First-principles data

Task: estimate the r2SCAN result for gamma-tristrontium tungstate.
Answer: distance between the nearest tungsten and oxygen atoms 1.85 Å and distance between the nearest strontium and oxygen atoms 2.37 Å

Task: estimate the r2SCAN result for orthorhombic BaCu(SeO3)2 [Pmn2_1].
Answer: distance between the nearest selenium and oxygen atoms 1.67 Å, distance between the nearest copper and oxygen atoms 1.93 Å and distance between the nearest barium and oxygen atoms 2.77 Å

Task: estimate the r2SCAN result for eta-TiNi3.
Answer: d_NN(Ni–Ni) 2.44 Å and distance between the nearest titanium and nickel atoms 2.52 Å

Task: estimate the r2SCAN result for tetragonal UAs2 (uranium diarsenide) [P4/nmm].
Answer: d_NN(As–As) 2.82 Å and distance between the nearest uranium and arsenic atoms 2.89 Å

Task: estimate the r2SCAN+rVV10 result for trigonal MoSeS (molybdenum sulfide selenide) [P-3m1].
Answer: distance between the nearest molybdenum and sulfur atoms 2.41 Å and distance between the nearest molybdenum and selenium atoms 2.52 Å

Task: estimate the r2SCAN result for cubic Ba2Ir3O9 [I23].
Answer: distance between the nearest iridium and oxygen atoms 1.95 Å and distance between the nearest barium and oxygen atoms 2.62 Å

Task: estimate the r2SCAN+rVV10 result for claudetite II (arsenic trioxide).
Answer: distance between the nearest arsenic and oxygen atoms 1.78 Å

Task: estimate the r2SCAN result for monoclinic In2Si2O7 (indium disilicate) [C2/m].
Answer: distance between the nearest silicon and oxygen atoms 1.61 Å and distance between the nearest indium and oxygen atoms 2.12 Å

Q: What does r2SCAN+rVV10 give for trigonal Ta2CTeS [P3m1]?
A: The distance between the nearest tantalum and carbon atoms is 2.21 Å, the distance between the nearest tantalum and sulfur atoms is 2.49 Å and the distance between the nearest tantalum and tellurium atoms is 2.83 Å.

Task: estimate the r2SCAN+rVV10 result for monoclinic IrVTe4 [Cm].
Answer: distance between the nearest vanadium and tellurium atoms 2.56 Å and distance between the nearest iridium and tellurium atoms 2.65 Å

Task: estimate the r2SCAN+rVV10 result for orthorhombic Ba5P4 [Cmce].
Answer: d_NN(P–P) 2.30 Å and distance between the nearest barium and phosphorus atoms 3.20 Å

Q: What does r2SCAN give for orthorhombic W2O3(PO4)2 [Pnma]?
A: The distance between the nearest phosphorus and oxygen atoms is 1.49 Å and the distance between the nearest tungsten and oxygen atoms is 1.69 Å.

Task: estimate the r2SCAN+rVV10 result for rhombohedral YMo6Te8 [R-3].
Answer: d_NN(Mo–Mo) 2.69 Å, distance between the nearest molybdenum and tellurium atoms 2.69 Å and distance between the nearest yttrium and tellurium atoms 2.97 Å

Q: What does r2SCAN+rVV10 give for triclinic C22H24O16Pr2 [P-1]?
A: The distance between the nearest hydrogen and oxygen atoms is 0.98 Å, the distance between the nearest hydrogen and carbon atoms is 1.08 Å, the distance between the nearest carbon and oxygen atoms is 1.25 Å, the d_NN(C–C) is 1.39 Å and the distance between the nearest praseodymium and oxygen atoms is 2.35 Å.

Task: estimate the r2SCAN+U result for orthorhombic Mn2GeO4 (manganese orthogermanate) [Pnma].
Answer: distance between the nearest germanium and oxygen atoms 1.74 Å and distance between the nearest manganese and oxygen atoms 2.13 Å

Task: estimate the r2SCAN result for triclinic SrGeO3 (strontium germanate) [P-1].
Answer: distance between the nearest germanium and oxygen atoms 1.71 Å and distance between the nearest strontium and oxygen atoms 2.43 Å

Q: What does r2SCAN give for trigonal K2Mg2Si2O7 [P-31m]?
A: The distance between the nearest silicon and oxygen atoms is 1.63 Å, the distance between the nearest magnesium and oxygen atoms is 2.12 Å and the distance between the nearest potassium and oxygen atoms is 2.74 Å.

Task: estimate the r2SCAN+rVV10 result for monoclinic C8H6Br2Cu2N4 [P2_1/c].
Answer: distance between the nearest carbon and hydrogen atoms 1.08 Å, distance between the nearest carbon and nitrogen atoms 1.33 Å, d_NN(C–C) 1.38 Å, distance between the nearest copper and nitrogen atoms 1.93 Å and distance between the nearest copper and bromine atoms 2.44 Å

Q: What does r2SCAN+rVV10 give for monoclinic Ba4RhCu [P2/m]?
A: The distance between the nearest barium and rhodium atoms is 3.00 Å and the distance between the nearest barium and copper atoms is 3.17 Å.

Task: estimate the r2SCAN+rVV10 result for hexagonal PrErH2Cl4 [P-6m2].
Answer: distance between the nearest erbium and hydrogen atoms 2.20 Å, distance between the nearest praseodymium and hydrogen atoms 2.20 Å, distance between the nearest erbium and chlorine atoms 2.78 Å and distance between the nearest praseodymium and chlorine atoms 2.87 Å

Task: estimate the r2SCAN result for Sr2CaTeO6 [P21/c].
Answer: distance between the nearest tellurium and oxygen atoms 1.93 Å, distance between the nearest calcium and oxygen atoms 2.28 Å and distance between the nearest strontium and oxygen atoms 2.53 Å

Q: What does r2SCAN give for rhombohedral ScTiN2 [R-3m]?
A: The distance between the nearest titanium and nitrogen atoms is 2.14 Å and the distance between the nearest scandium and nitrogen atoms is 2.22 Å.

Task: estimate the r2SCAN result for Ag2CoF6 [P42/mnm].
Answer: distance between the nearest cobalt and fluorine atoms 1.83 Å and distance between the nearest silver and fluorine atoms 2.18 Å

Q: What does r2SCAN give for SNAS (Sr3Al3NbSi2O14)?
A: The distance between the nearest silicon and oxygen atoms is 1.60 Å, the distance between the nearest aluminum and oxygen atoms is 1.76 Å, the distance between the nearest niobium and oxygen atoms is 1.98 Å and the distance between the nearest strontium and oxygen atoms is 2.51 Å.

Task: estimate the r2SCAN+rVV10 result for cinnabar (mercury sulfide) [P3_221].
Answer: distance between the nearest mercury and sulfur atoms 2.39 Å

Task: estimate the r2SCAN+rVV10 result for rhombohedral BaSrZnGa [R3m].
Answer: distance between the nearest zinc and gallium atoms 2.59 Å, distance between the nearest strontium and zinc atoms 3.29 Å and distance between the nearest barium and gallium atoms 3.45 Å

Task: estimate the r2SCAN+rVV10 result for triclinic Cu2PS5 [P1].
Answer: distance between the nearest phosphorus and sulfur atoms 1.99 Å, d_NN(S–S) 2.07 Å and distance between the nearest copper and sulfur atoms 2.25 Å

Q: What does r2SCAN give for triclinic Zr7O8N4 [P-1]?
A: The distance between the nearest zirconium and nitrogen atoms is 2.06 Å and the distance between the nearest zirconium and oxygen atoms is 2.07 Å.

Task: estimate the r2SCAN result for Sr2Ti2Sb2OF2 [I4/mmm].
Answer: distance between the nearest titanium and oxygen atoms 2.06 Å, distance between the nearest strontium and fluorine atoms 2.48 Å and distance between the nearest titanium and antimony atoms 2.88 Å

Task: estimate the r2SCAN result for orthorhombic V2B3 [Cmcm].
Answer: d_NN(B–B) 1.72 Å and distance between the nearest vanadium and boron atoms 2.20 Å

Task: estimate the r2SCAN result for Ti2BN [Cmcm].
Answer: d_NN(B–B) 1.78 Å and distance between the nearest titanium and nitrogen atoms 2.00 Å

Task: estimate the r2SCAN result for C15 HfNi2.
Answer: d_NN(Ni–Ni) 2.43 Å and distance between the nearest hafnium and nickel atoms 2.85 Å